Computed values

Crystal & Symmetry & Method & Occupation n_4d per Ru atom & Occupied Ru 4d band centre relative to EF [eV] \\
\hline
Y3ThRu4 & No. 166 & r2SCAN meta-GGA & 7.4 & -1.76 \\